| Compound | Space group | Functional | Remark | ΔH_mix relative to Pb3O4 (P42/mbc) and Sn3O4 (P42/mbc) [meV per atom] |
|---|---|---|---|---|
| SnPb5O8 | P42212, #94 | GGA-PBE | doubtful: it includes the strain energy of another functional's geometry | -82.22 |